formula  symmetry  case  method  result
ordered InP₀.₇₅Sb₀.₂₅  No. 160  -  rev-vdW-DF2  lowest optical phonon frequency at Γ (imaginary shown as negative) 23.71 cm^-1
LaZrSi  No. 129  -  PET-OMAD-S (machine-learned potential)  volume 24.1 Å³ per atom
ordered Mg₀.₂Cd₀.₈Se  No. 160  (0001) plane strained biaxially by -2.4%  r2SCAN  E_strained − E_unstrained 8.928 meV atom⁻¹; direction-averaged in-plane stress σip (positive for tension) -2.133 GPa
GaTaO4  F-43m  on the lattice of GaVO4  r2SCAN+D3(BJ)  lowest optical phonon frequency at Γ (imaginary shown as negative) -221.4 cm^-1; orientationally averaged electronic relative permittivity εr,∞ 2.243; static refractive index n(0) averaged over directions 1.498; birefringence Δn (ne − no) 0.000
NiCu₂Sn₄  No. 12  uniaxially strained by +2% along [001]  PET-OMat-S (machine-learned potential)  lowest optical phonon frequency at Γ (imaginary shown as negative) 59.10 cm^-1
SrAuSi  No. 119  -  PBEsol  ρλ perpendicular to the c-axis 21.84 10⁻¹⁶ Ω m²; out-of-plane (c-axis) ρλ product 24.06 10⁻¹⁶ Ω m²; ν_VRH 0.313; longitudinal sound speed in the polycrystalline material 3.823 km s⁻¹; polycrystalline transverse sound velocity 1.994 km s⁻¹; θD from elastic constants 231.4 K
Pd₃Ag₃Sn₂  No. 187  -  PBEsol  intrinsic resistivity at 300 K 14.7 μΩ-cm
Ag₅H₄F  No. 166  -  PBEsol  volume 10.7 Å³ per atom